Simulation summary

Compound & Space group & System & Theory & Remark & Result \\
\hline
MgCd7S4Se4 & P1 & In substituting for Cd (site 2 of 7), 1 in 14 & HSE06 hybrid DFT & - & calculated largest gap near E$_{F}$ 1.671 eV; calculated ε(lowest unoccupied) − ε(highest occupied) 0.000 eV \\
TiIrCo4 & F-43m & Cu substituting for Co, 1 in 16 & rMS-RPBEl & doubtful: it includes the strain energy of another functional's geometry & substitutional energy 0.44 eV \\